DFT results

r2SCAN with semicore states predicts that an O atom (bonded to 2 In and 2 Ga at 1.93 to 2.25 Å) in a-InGaO (In:Ga = 1:2) (pristine, quenched model 6) (remark: such values missed their lab check; a learned potential made the glass) has a ¹⁷O quadrupole coupling constant (C_Q) of 3.07 MHz.
HSE06 on r2SCAN geometries predicts that an O atom (bonded to 4 In; to 3 In without the defect; 2.77 Å from the defect) at an O vacancy holding one H (charge +1; as H on metal; the missing O was bonded to 3 In; nearest metals In at 2.0 Å, In at 2.0 Å, In at 2.2 Å, Zn at 3.3 Å and In at 3.6 Å) in a-InZnO (In:Zn = 5:1) (remark: such values missed their lab check; a learned potential made the glass; the sign means little, as η is near 1) has a ¹⁷O quadrupole coupling constant (C_Q) of -2.52 MHz.
r2SCAN with semicore states gives an O atom (bonded to 4 In at 2.11 to 2.27 Å) in a-InZnO (In:Zn = 1:1) (pristine, quenched model 7) (remark: such values missed their lab check; a learned potential made the glass; the sign means little, as η is near 1) a ¹⁷O quadrupole coupling constant (C_Q) of 1.51 MHz.
LAK on r2SCAN geometries predicts that an O atom (bonded to 1 In, 1 Ga and 2 Zn; 2.60 Å from the defect) at interstitial H (charge +1; as a hydroxyl; nearest metals Ga at 2.4 Å, Zn at 2.6 Å, Zn at 2.7 Å, In at 2.7 Å and Ga at 3.0 Å) in amorphous multicomponent oxide with In, Ga and Zn cations in a mole ratio of 2:1:3 (remark: such values missed their lab check; a learned potential made the glass; the sign means little, as η is near 1) has a ¹⁷O quadrupole coupling constant (C_Q) of -1.71 MHz.
HSE06 on r2SCAN geometries gives an O atom (bonded to 2 Ga and 1 Zn; 2.64 Å from the defect) at interstitial H (charge +1; as a hydroxyl; nearest metals Zn at 2.3 Å, Zn at 2.3 Å, Ga at 2.4 Å, Zn at 2.5 Å and Ga at 3.0 Å) in a-GaZnO (Ga:Zn = 1:1) (remark: such values missed their lab check; a learned potential made the glass) a ¹⁷O quadrupole coupling constant (C_Q) of 5.01 MHz.
LAK on r2SCAN geometries predicts that an O atom (bonded to 2 Ga and 1 Zn; 3.69 Å from the defect) at interstitial H (charge -1; as H on metal; nearest metals Ga at 1.6 Å, Zn at 1.8 Å, Zn at 3.0 Å, Ga at 3.4 Å and Ga at 3.4 Å) in a-GaZnO (Ga:Zn = 2:1) (remark: such values missed their lab check; a learned potential made the glass; usually not the lowest form at this charge) has a ¹⁷O quadrupole coupling constant (C_Q) of 4.91 MHz.
HSE06 on r2SCAN geometries predicts that an O atom (bonded to 2 In and 1 Ga; 2.46 Å from the defect) at interstitial H (charge -1; as H on metal; nearest metals Ga at 1.8 Å, In at 1.9 Å, Ga at 2.2 Å, Ga at 3.2 Å and Ga at 3.3 Å) in amorphous In-Ga-Zn oxide (In:Ga:Zn = 1:4:1) (remark: such values missed their lab check; a learned potential made the glass; usually not the lowest form at this charge; includes a lasting rearrangement of the glass) has a ¹⁷O quadrupole coupling constant (C_Q) of 5.93 MHz.
r²SCAN gives an O atom (bonded to 3 Ga; 3.75 Å from the defect) at an O vacancy holding two H (charge 0; as two H on metals; the missing O was bonded to 3 Ga; nearest metals Ga at 1.7 Å, Ga at 1.9 Å, Ga at 2.0 Å, Ga at 3.2 Å and Zn at 3.2 Å) in a-GaZnO (Ga:Zn = 5:1) (remark: such values missed their lab check; a learned potential made the glass; includes a lasting rearrangement of the glass) a ¹⁷O quadrupole coupling constant (C_Q) of 5.00 MHz and an EFG asymmetry parameter η of 0.17.